Formula	System	Functional	Remark	Arrhenius parameter Ea of molecular desorption at 250 °C [eV]	lg(k_des/s⁻¹), molecular desorption, T = 150 °C	lg(k_des/s⁻¹), molecular desorption, T = 250 °C	lg(k_des/s⁻¹), molecular desorption, T = 350 °C
amorphous SiO2 surface with an OH density of 4.1 nm⁻²	bis(ethylbenzene)molybdenum adsorbed on a full inhibitor layer of trimethoxy(propyl)silane (bound by Si(nPr)(OMe)3 + H* → SiC5H13O2* + CH4O; 2.8 per nm²), less one molecule per cell,, 1.45 nm² supercell	transition-state theory on optB88-vdW//r2SCAN+rVV10	not checked against measurements; one patch of a glass that a learned potential made; the slab has a lower form; with estimated vibrations	1.10	5.3	7.8	9.5